Simulation summary

hexagonal Zr3IrCuNiAl3 in P-6, #174 was studied in DFT-PBEsol, where its bulk elastic modulus equals 151 GPa.
rhombohedral YGaO3 in R3c, #161 was studied in DFT-r2SCAN, where its bulk elastic modulus equals 153 GPa.